formula  symmetry  case  functional  remark  result
α-quartz SiO2  P3_221  nearest-neighbor K_i–C_Si pair, charge 0, spin 1/2, about C1 symmetry, nucleus: Si with 4 O at 1.60 to 1.62 Å, 2.86 Å from the atom with the most spin  DD-PBE0 on HSE06 geometries  -  Voronoi atomic spin population ρ 0.015 electrons
Sn-doped Σ5 (001) twist grain boundary of bcc Mo  -  solute in place of Mo, solute density per area 2.01 nm⁻²  PBEsol + Landauer transport  the same calculation in r2SCAN missed its lab check on pure metals' clean boundaries; may not be converged  solute contribution to the specific grain boundary resistance 0.080 fΩ m²; specific resistance 1.15 fΩ m²; 1 − T̄ (T̄ = mean electron transmission probability) 59.4 %; Landauer conductance per unit cross-sectional area 0.5167 ×10¹⁵ S/m²
bare tetragonal SrTiO3(001), SrO-ended  -  ordered monolayer of the alcohol C8H18O (R-OH → RO* + H*, R = octyl, H* on a surface anion), 3-molecule cell, 4.95 molecules/nm²  r2SCAN+rVV10 on rev-vdW-DF2 geometries  not checked against measurements  average reaction energy per adsorbate (uncoated surface and gas as reference, negative = favourable) -1.91 eV
reaction Al(N(CH3)2)(EtCp)* → Al(N(CH3)2)* + (EtCp)* on Al-terminated NiAl(100)  -  -  rev-vdW-DF2  this method puts whole depositions too far uphill; an adsorbate's ring lies on the surface, and has nearly left its metal  surface reaction energy ΔE, each adsorbate in its own cell -0.49 eV
reaction Ru(C6H6)(chd)* → Ru(cyclo[CH2CHCHCHCHCH])(C6H6)* + H* on Al/Ru-terminated RuAl(110)  -  chd: 1,3-cyclohexadiene  r2SCAN+rVV10//rev-vdW-DF2  this method puts whole depositions too far uphill; an adsorbate's ring lies on the surface, and has nearly left its metal; the slab's lower magnetic state isn't used  surface reaction energy ΔE, each adsorbate in its own cell -2.37 eV
shorted MIM capacitor with a wurtzite Al0.67Sc0.33N(0001) dielectric and W(110) electrodes  -  8 cation planes thick, ordered alloy with zigzag chains of the rarer cation, bcc W strained to fit the film, abrupt single-domain model, with 2/3 N added for each outermost cation at its top interface, polarized away from the top interface, planes counted from the interface that the polarization points away from  r2SCAN+rVV10  not checked against measurements; an electrode reconstructed  local density of states at the Fermi energy in cation plane 7 0.0097 per eV per cation; local density of states at the Fermi energy in cation plane 8 0.043 per eV per cation
monoclinic ZrO2  P2_1/c  nearest-neighbor Y_Zr–F_O pair, energetically preferred configuration in each charge state  DFT-HSE06  the supercell may bias an open shell's anisotropy; not checked against measurements  lowest eigenvalue of the elastic dipole tensor in charge state +1, with the Fermi level at the VBM (positive for lattice expansion) 6.6 eV; intermediate principal value of the force dipole tensor (elastic dipole, positive for dilation of the crystal) in the +1 charge state, E_F at the valence band top 9.4 eV; largest eigenvalue of the defect force-dipole tensor at charge +1, with the Fermi level at the valence band edge (positive when the defect expands the lattice) 10.3 eV
WCl* → W* + Cl* on Si-terminated tetragonal WSi2(112) with 4.8 preadsorbed I atoms per nm²  -  cell cross-section 1.24 nm^2  r2SCAN+rVV10//rev-vdW-DF2  this method puts whole depositions too far uphill; the surface itself rearranges; the layer rearranges into a higher form than its reference, and a lower one may exist  surface reaction energy ΔE, each adsorbate in its own cell -0.03 eV
amorphous HfO2 with 6.7 OH per nm²  -  N atom (bonded to 2 C and Si) of intact adsorbed SiH2(NMe2)2, coverage 0.84 per nm²  HSE06 ΔSCF on r2SCAN+rVV10 geometries  not checked against measurements; one small patch, and a learned potential made the glass  core-level N 1s binding-energy shift (relative to N bonded to 2 C and Si in gaseous SiH2(NMe2)2) -0.61 eV
interstitial O near the interface of amorphous Al2O3 on β-Ga2O3(-201)  -  0.7 Å into the β-Ga2O3 from interface 1, bonded to 1 Al + 1 Ga + 1 O at charge +1, bonded to 3 Al at charge -2  DFT-HSE06  one site in one model; a metastable level; the defect moves or rebonds away from this site; its depth differs with its charge; this method missed its lab check  vertical level above valence band of β-Ga2O3 (charge -1 to -2) 4.65 eV; reorganization energy in the final charge state, q = -1 → -2 1.80 eV; vertical level above valence band of β-Ga2O3 (charge -2 to -1) 1.30 eV; reorganization energy in the final charge state, q = -2 → -1 1.55 eV; ΔQ (-1/-2) 3.9 amu^½ Å
rhombohedral perovskite LaAlO3  -  S diffusing interstitially, path: the lowest for long-range travel along one line, charge +2  DFT-HSE06  rough, as the host's stress is far from linear; a rival form or path lies close; an unconfirmed saddle; not checked against measurements  ΔV_m (> 0 if the migration barrier rises under compression) 4.0 Å3; biaxial strain sensitivity of the activation energy for migration, (001) plane, tension positive -144 meV/%; smallest signed change in migration barrier per unit tensile strain over all orientations, uniaxial stress along [100] -101 meV/%; largest (most positive) strain coefficient of the migration energy among orientations, under uniaxial tension along [100] 13 meV/%
In-Ga-Zn oxide (amorphous, 1:4:1 metal atomic ratio)  -  O atom (bonded to 1 In and 2 Ga at 1.93 to 2.14 Å), quenched structure 5, no defects  LAK on r2SCAN geometries  such values missed their lab check; a learned potential made the glass  ¹⁷O quadrupolar coupling constant C_Q 5.47 MHz
In-Ga-Zn oxide (amorphous, 1:1:4 metal atomic ratio)  -  O atom (bonded to 1 In, 1 Ga and 2 Zn; 2.51 Å from the defect) at an O vacancy (charge 0; the missing O was bonded to 2 Ga and 2 Zn; nearest metals Ga at 1.5 Å, Ga at 1.6 Å, Zn at 2.5 Å, Zn at 2.8 Å and Zn at 3.3 Å)  LAK on r2SCAN geometries  such values missed their lab check; a learned potential made the glass; includes a lasting rearrangement of the glass; the sign means little, as η is near 1  ¹⁷O quadrupolar coupling constant C_Q 1.80 MHz
[Ge(C2H4NO2)2(OH)2](aq) + H2O ⇌ [Ge(C2H4NO2)2(OH)3]⁻(aq) + H⁺(aq)  -  ligand, in any protonation state: glycinate  ωB97M-V/SMD//B3LYP-D4 with no outer waters and a literature proton hydration energy  this method missed its lab check; the method's mean absolute error on like measurements is 4.1 log units  negative base-10 logarithm of the acid dissociation constant at 25 °C 11.7; standard-state reaction Gibbs free energy (25 °C) 66.6 kJ/mol
Ta_Al at the Σ5 (310)[001] STGB of CsCl-type IrAl  -  solute coverage of one atom per 0.85 nm²  DFT-r2SCAN  not checked against measurements  change in Griffith work of interfacial separation per solute atom (Rice-Wang, negative if embrittling), solute kept at the site where cleavage finds it 1.01 eV; solute-induced change in work of separation, without solute migration to a more stable surface site 0.19 J/m2; FS segregation energy of the solute from a substitutional site in bulk IrAl, solute remaining at the site exposed by cleavage (negative = bound) -0.68 eV
SiO2/GaN (polar faces)  -  N atom (bonded to 4 Ga at 1.86 to 1.95 Å; 1.9 Å from the defect's centre; 1.6 Å into the GaN from the interface at the Ga face (0001) of GaN) at a Ga dangling bond (backed by three N) (charge +1; 1.1 Å into the GaN from the interface at the Ga face (0001) of GaN) in a stack  r2SCAN ΔSCF on HSE06 geometries  atoms' shifts narrowly missed their lab check; one small model of the interface  ΔE_B(N 1s) with respect to the mean E_B inside the GaN without the defect 0.48 eV
amorphous Ni50Zr50 with one Ni atom replaced by Li  -  site average  DFT-r2SCAN  not checked against measurements; a learned potential made the glass; only 1 site gave a value; sites were chosen for an easy hop of the host's atom  E_b(solute–V_Ni), neighbouring pair, positive for attraction -0.10 eV; E_m into a neighbouring V_Ni 0.17 eV
amorphous Si4O5N2 network  -  reaction Si-N + HCl → Si-Cl + H-N of one molecule with one Si-N bond, for one 1.84 Å bond chosen to give a low-energy product, with 3 O plus 1 N around the Si under attack and 3 Si around the leaving N, at 110° and 142° to the bond  r2SCAN on r2SCAN+rVV10 geometries  barely checked against measurements; a learned potential made the glass; probably about 0.2 eV too low, to judge by coupled cluster on molecules  transition-state energy relative to the gas-phase molecule and pristine glass 2.01 eV; E_act with respect to the molecule's most favorable state next to the bond 0.08 eV
B in a subsurface interstitial site of stepped Ir(211)  -  1.4 × 10¹⁴ B atoms/cm², most stable position down to a depth of 2.15 Å  rev-vdW-DF2  -  frozen-host frequency of the lowest-lying of the three vibrational modes of the boron atom 389 cm^-1; middle of the three vibrational frequencies of B (host atoms fixed) 438 cm^-1; largest of the three boron vibration frequencies in the rigid-lattice approximation 707 cm^-1
ScAl  Pm-3m  substitutional vanadium impurity at the Al site, rich limits from the elemental reference phases or the onset of spontaneous vacancy formation, neglecting secondary compound phases  RPBE on r2SCAN geometries  not checked against measurements  solution energy of V under Sc-rich conditions, relative to bulk V -0.27 eV; solution energy of V under Al-rich conditions, relative to bulk V 0.59 eV
amorphous indium-zinc oxide (1:3 In:Zn)  -  O atom (bonded to 3 In; 3.70 Å from the defect) at interstitial H (charge -1; as a hydroxyl; nearest metals In at 2.4 Å, In at 2.5 Å, Zn at 2.6 Å, Zn at 2.8 Å and In at 3.0 Å)  DFT-r2SCAN  not checked against measurements; a learned potential made the glass; it may ionize in a larger cell; metals trap two of the electrons, and in HSE06 such forms are almost never as stable as charge +1; without the cell's charged background, about 0.2 eV higher per unit of positive charge; with the core hole its sign may differ  O 1s BE shift (initial state only) vs. mean O BE of the defect-free film -0.74 eV; O 1s binding energy shift without final-state effects, relative to the same atom in the absence of the defect 0.06 eV
reaction in which NH3 cleaves the Ti–N bond of Ti(OH)3-NHTi(OH)3, a model fragment of an oxidised titanium nitride surface, in an aqueous medium  -  3 added explicit waters, c(etchant) = 1 mol/L, via initial addition of the new group to the metal  ωB97M-V/C-PCM//B3LYP-D4  this method missed its lab check; includes the metal's uptake of water; the metal may hold too few waters; forms with a further bridge, which can be much lower, were left out  free energy of the pre-reaction complex with respect to the isolated reactants at 25 °C -42.2 kJ/mol; free energy of the Ti–N bond-forming transition state TS1 relative to the isolated reactants at 25 °C -21.0 kJ/mol; relative Gibbs energy ΔG of the intermediate (bond uncleaved, incoming non-water group bound to the metal, 25 °C, separated reactants as zero) -45.3 kJ/mol; G(product complex) − G(separated reactants) at 25 °C -94.7 kJ/mol
In-Ga-Zn oxide (amorphous, 2:1:3 metal atomic ratio)  -  O atom (neighbours Ga at 1.89 Å (which has 5 O), Zn at 2.01 Å (4 O), In at 2.20 Å (5 O), In at 2.21 Å (5 O); 2.87 Å from the defect) at an O vacancy with one H 2.9 Å away (charge 0; as H on metal; the missing O was bonded to 3 In; the metals nearest to the vacant site are In at 2.1 Å, In at 2.5 Å, In at 2.6 Å, Ga at 2.7 Å and Ga at 3.1 Å)  LAK on r2SCAN geometries  a learned potential made the glass; the structure isn't a minimum in HSE06; it may ionize in a larger cell; this form is never the stable one in HSE06  s-channel spin population in the atom's projector augmented-wave sphere 0.007 electrons; p-electron spin moment of the atom within its PAW sphere 0.058 electrons
distorted form of the adsorbate-free c-TaN(100) surface  -  C atom (bonded to 3 H and N; one of 3 alike) of intact adsorbed NMe3, adsorbate coverage of 0.65 per nm²  r2SCAN ΔSCF on r2SCAN+rVV10 geometries  its lab check passed, but had no case like this; the thin slab distorts; the surface is metastable, as it has a lower form; the slab is probably too thin, so it may be 0.4 eV off; the hole is probably overscreened in this small cell  C 1s binding energy (referenced to the Fermi level, calibrated to one measured line) 286.86 eV